First-principles data

compound  space group  case  theory  remark  result
MoPtNi4  F-43m, no. 216  neutral antisite molybdenum on the nickel sublattice (Mo_{Ni}), supercell of 24 atoms  HSE06  -  density of states within about 0.4 eV of the Fermi level 0.578 states/eV per atom
Ag5Al7  Pm, no. 6  -  PBEsol  -  density of states within about 0.4 eV of the Fermi level 0.273 states/eV per atom
VPd9Zn2  P4/mmm, no. 123  -  vdW-DF3-opt2  -  density of states within about 0.4 eV of the Fermi level 0.897 states/eV per atom
Zr6N5  C2/m  O substituting for N (site 1 of 3), 1 in 15  HSE06  -  density of states within about 0.4 eV of the Fermi level 0.316 states/eV per atom
L12 VPd3  -  rhodium incorporated on the vanadium sublattice (Rh_{V}), 1 of 8 replaced  HSE06  doubtful: the cell isn't fully relaxed  density of states within about 0.4 eV of the Fermi level 0.567 states/eV per atom; spin polarisation near the Fermi level 30.66 %; net spin moment of the cell 16.79 μB; largest spin moment on one atom 2.243 μB
Ti4P3  I-43d, no. 220  -  r2SCAN+rVV10  -  density of states within about 0.4 eV of the Fermi level 0.659 states/eV per atom
phi-AgIn2  -  aluminum incorporated on the silver sublattice (Al_{Ag}), 1 of 8 replaced  AM05  -  density of states within about 0.4 eV of the Fermi level 0.371 states/eV per atom
Ca2Ir5B4  Fmmm, no. 69  gold incorporated on the iridium sublattice (Au_{Ir}) (site 3 of 3), 1 of 15 replaced  AM05  -  density of states within about 0.4 eV of the Fermi level 0.194 states/eV per atom
YbCo2  Fd-3m, no. 227  neutral cobalt monovacancy (V_{Co}), supercell of 24 atoms  r²SCAN  4f moments left out  density of states within about 0.4 eV of the Fermi level 0.848 states/eV per atom; spin polarisation near the Fermi level -68.21 %; net spin moment of the cell 20.16 μB; largest spin moment on one atom 1.642 μB
Y3Fe4Ga4  I-43m  -  r²SCAN  -  density of states within about 0.4 eV of the Fermi level 0.688 states/eV per atom; spin polarisation near the Fermi level -5.27 %; largest spin moment on one atom 2.153 μB
ScAl2  P63/mmc, no. 194  -  TASK  -  density of states within about 0.4 eV of the Fermi level 0.485 states/eV per atom
LaFePtB2  F222  -  r²SCAN  doubtful: the average over energy may be far from the value at the Fermi level itself, and can even change the other way  density of states within about 0.4 eV of the Fermi level 0.433 states/eV per atom
Sr2IrAuIn4  Amm2, no. 38  -  optPBE-vdW  -  density of states within about 0.4 eV of the Fermi level 0.483 states/eV per atom
LaCu7O12  Im-3, no. 204  -  HSE03  -  density of states within about 0.4 eV of the Fermi level 0.270 states/eV per atom
Ca6LaTe8  I4/mmm  -  r2SCAN+SOC  -  density of states within about 0.4 eV of the Fermi level 0.323 states/eV per atom
Nb2W2S7Te  P3m1  -  rev-vdW-DF2  -  density of states within about 0.4 eV of the Fermi level 0.435 states/eV per atom